LaY2N3 (space group P4/nmm, #129); r2SCAN meta-GGA; net moment 0.0 μB per atom
TaPd3Pt4 (space group I4/mmm); r2SCAN meta-GGA; net moment 0.0 μB per atom
SrLaAlTaO5N (space group Imm2, #44); r2SCAN meta-GGA; net moment 0.0 μB per atom
La12CoNi9Ir2Al12 (space group Pm); r2SCAN+rVV10; net moment 0.0 μB per atom
CdAl (space group P-3m1, #164); r2SCAN+rVV10; net moment 0.0 μB per atom
Tc4Pd3Zn (space group P-6m2, #187); r2SCAN meta-GGA; net moment 0.0 μB per atom
Li3Y4AgSe2S6 (space group R-3m, #166); r2SCAN meta-GGA; net moment 0.0 μB per atom
MoTe2 (space group Pmn21, #31); r2SCAN+rVV10; net moment 0.0 μB per atom
Ca5Al6V4O24 (space group I4122, #98); HSE06 hybrid DFT; net moment 0.0 μB per atom
Cd4Ta3SbO14 (space group R-3m, #166); HSE06 hybrid DFT; net moment 0.0 μB per atom
U3ScSb5 (space group P63/mcm, #193); r2SCAN+rVV10 (remark: the magnetic order is undecided); net moment 0.8 μB per atom
TiZn16Sn15As8P24 (space group P1, #1); r2SCANh; net moment 0.0 μB per atom